Computed values

wurtzite GaN (space group P63mc), Fe on Ga's site next to a vacancy of Ga, net spin 6 μB at charge -2 and 5 μB at charge -3, in a metastable form at charge -3 / DD-r2SCAN (remark: the spin is unsure; from an extrapolated curve; such barriers missed their lab check, and real ones can be far lower) / classical barrier for hole capture at charge state -3 (configuration-coordinate diagram) 1.94 eV
β-Ga2O3 (space group C2/m), Ti on Ga's site next to a vacancy of O, on the Ga site with 6 O neighbours at a mean 2.00 Å and the O site with 4 Ga neighbours at a mean 2.01 Å, net spin 1 μB at charge +2 and 0 μB at charge +1, in a metastable form at charge +1 / r2SCAN (remark: one charge is never the lowest (negative U); it has rearranged away from the named sites; the pair isn't bound at some charges; one vibration describes it poorly; the host also self-traps holes; such barriers missed their lab check, and real ones can be far lower) / classical barrier for hole capture at charge state +1 (configuration-coordinate diagram) 0.08 eV